Computed values

PdKCsH$_4$ [I-4m2], barium substituting for cesium, 1 out of 4 by HSE06 (remark: doubtful) → total spin magnetic moment of the cell 0.250 Bohr magnetons, maximum spin magnetic moment on a single atom 0.013 Bohr magnetons